{"compound": "LaPt3Sb", "space_group": "I4mm", "system": "neutral Sb interstitial, 25-atom cell, from the pure elements", "method": "rev-vdW-DF2", "remark": "doubtful: it includes the strain energy of another functional's geometry", "E_f [eV]": 1.15}
{"compound": "MgLa2Ni3Sb4", "space_group": "P-4m2", "system": "neutral nickel vacancy defect (5-fold site), supercell size: 30 atoms, reference: pure elements", "method": "HSE06", "remark": "doubtful: it includes the strain energy of another functional's geometry", "E_f [eV]": 0.56}
{"compound": "Ba3Ga4Si2", "space_group": "C2/m", "system": "neutral Ga vacancy (next to 1 Ga and 2 Si), 27-atom cell, from the pure elements", "method": "r2SCAN+SOC", "remark": "doubtful: it includes the strain energy of another functional's geometry", "E_f [eV]": 1.87}
{"compound": "Zn8S3Se2Te3", "space_group": "Pm", "system": "neutral Te vacancy (site 2 of 3), 32-atom cell, from the pure elements", "method": "PBEsol", "E_f [eV]": 2.88}
{"compound": "RhCo2Ni3Al6", "space_group": "Amm2", "system": "neutral antisite cobalt on the aluminum sublattice (next to 6 Al, 4 Co, 2 Ni and 2 Rh), supercell size: 24 atoms, reference: pure elements", "method": "PBEsol", "E_f [eV]": 1.93}
{"compound": "Cd3Zn3S4Se2", "space_group": "P-4m2", "system": "neutral antisite cadmium on the zinc sublattice (next to 2 S and 2 Se), supercell size: 24 atoms, reference: pure elements", "method": "HSE06", "remark": "doubtful: it includes the strain energy of another functional's geometry", "E_f [eV]": 0.38}
{"compound": "Y4AsSe3", "space_group": "Pm-3m", "system": "neutral native arsenic interstitial, supercell size: 32 atoms, reference: pure elements", "method": "PET-OMat-S (machine-learned potential)", "E_f [eV]": 2.70}
{"compound": "SrAu4ZnIn", "space_group": "I-4m2", "system": "neutral antisite gold on the indium sublattice, supercell size: 28 atoms, reference: pure elements", "method": "r2SCAN", "E_f [eV]": 0.23}
{"compound": "NiCuAl2", "space_group": "Cm", "system": "neutral antisite nickel on the aluminum sublattice (next to 9 Al and 3 Ni), supercell size: 36 atoms, reference: pure elements", "method": "HSE06", "remark": "doubtful: it includes the strain energy of another functional's geometry", "E_f [eV]": -0.26}
{"compound": "NbMoCN", "space_group": "P-6m2", "system": "neutral Mo vacancy, 32-atom cell, from the pure elements", "method": "HSE06", "remark": "doubtful: it includes the strain energy of another functional's geometry", "E_f [eV]": 4.37}
{"compound": "SrPt4Ga2", "space_group": "P4_2/mnm", "system": "neutral strontium vacancy defect, supercell size: 28 atoms, reference: pure elements", "method": "HSE06", "remark": "doubtful: it includes the strain energy of another functional's geometry", "E_f [eV]": 2.79}
{"compound": "ZrNbCo4", "space_group": "F-43m", "system": "neutral niobium vacancy defect, supercell size: 24 atoms, reference: pure elements", "method": "TM", "remark": "doubtful: it includes the strain energy of another functional's geometry", "E_f [eV]": 1.78}
{"compound": "HfRhNi2", "space_group": "P4/mmm", "system": "neutral Rh vacancy, 32-atom cell, from the pure elements", "method": "MACE-MPA-0 (machine-learned potential)", "E_f [eV]": 2.23}
{"compound": "Ba2TlPCl2", "space_group": "P-6m2", "system": "neutral antisite thallium on the barium sublattice, supercell size: 24 atoms, reference: pure elements", "method": "SevenNet-0 (machine-learned potential)", "E_f [eV]": 2.27}
{"compound": "CrPd3", "space_group": "Fmmm", "system": "neutral palladium vacancy defect (site 1 of 3), Pd-rich case, periodic cell with 32 atoms", "method": "r2SCAN", "E_f [eV]": 1.46}
{"compound": "Ti3AuN2", "space_group": "P63/mmc", "system": "neutral Au vacancy, 48-atom cell, from the pure elements", "method": "r2SCAN+SOC", "remark": "doubtful: it includes the strain energy of another functional's geometry", "E_f [eV]": 2.02}